Task: estimate the MACE-MPA-0 (machine-learned potential) result for a neutral O vacancy (next to 1 Ru) in LiBa3Ru2O9 in P-3m1 (30-atom cell, from the pure elements).
Answer: E_f 2.22 eV

Task: estimate the SevenNet-0 (machine-learned potential) result for a neutral Te antisite on the Bi site (Te_Bi) in Bi2MgTe4 in R-3m (vs. pure elements, 28 atoms/cell) (remark: doubtful: it includes the strain energy of another functional's geometry).
Answer: E_f 0.83 eV

Q: What does HSE06 give for a neutral Zr vacancy defect (Vac_Zr) (17-fold site) in Zr5Sb3S in P-31m (vs. pure elements, 54 atoms/cell) (remark: doubtful: it includes the strain energy of another functional's geometry)?
A: The E_f is 1.53 eV.

Q: What does PET-OMAD-S (machine-learned potential) give for a neutral Au vacancy (next to 4 Au and 8 Pd) in Pd4Au3Al in I4/mmm (32-atom cell, from the pure elements)?
A: The E_f is 1.44 eV.

Q: What does PBEsol give for a neutral Sb vacancy defect (Vac_Sb) in Mn2Na3SbO6 in C2/m (vs. pure elements, 48 atoms/cell) (remark: doubtful: two programs disagree under PBEsol)?
A: The E_f is 0.25 eV.

Q: What does HSE06 give for the neutral Cl self-interstitial (Cl_i) in YLi2RbCl6 in R-3 (vs. pure elements, 40 atoms/cell) (remark: doubtful: it includes the strain energy of another functional's geometry)?
A: The E_f is 1.04 eV.

Q: What does HSE06 give for a neutral C antisite on the S site (C_S) in LiCNS in Pnma (vs. pure elements, 32 atoms/cell) (remark: doubtful: it includes the strain energy of another functional's geometry)?
A: The E_f is 4.50 eV.

Q: What does r2SCAN+SOC give for a neutral Ir antisite on the Zr site (Ir_Zr) in Ir6TaZr in P4/mmm (vs. pure elements, 32 atoms/cell) (remark: doubtful: it includes the strain energy of another functional's geometry)?
A: The E_f is 4.20 eV.

Task: estimate the r2SCAN+SOC result for a neutral Ti vacancy in TiMo7 in R-3m (32-atom cell, Ti-rich) (remark: doubtful: it includes the strain energy of another functional's geometry).
Answer: E_f 4.10 eV

Q: What does PET-MAD-S 1.6 (machine-learned potential) give for a neutral Au vacancy defect (Vac_Au) (next to 6 Bi and 2 Rh) in Bi4Au2Rh in C2/m (vs. pure elements, 28 atoms/cell)?
A: The E_f is 0.04 eV.

Task: estimate the r2SCAN+rVV10 result for a neutral O vacancy defect (Vac_O) (site 1 of 2) in Ti2FeLiO6 in R3 (vs. pure elements, 40 atoms/cell) (remark: not the ground state; doubtful: it includes the strain energy of another functional's geometry).
Answer: E_f 4.72 eV

Q: What does r²SCAN give for the neutral Hf self-interstitial (Hf_i) in TiHfSc14 in Amm2 (vs. pure elements, 32 atoms/cell)?
A: The E_f is 1.74 eV.